DFT results

Task: estimate the BLYP result for SbF3 (Ama2).
Answer: energy of formation -2.37 eV per atom
As measured, SbF3 (Ama2) has a formation enthalpy of -915.5 kJ/mol (orthorhombic, 298 K).

Q: What does r2SCAN give for La4FeSb2Se10 (Pbcm)?
A: The energy of formation is -1.50 eV per atom.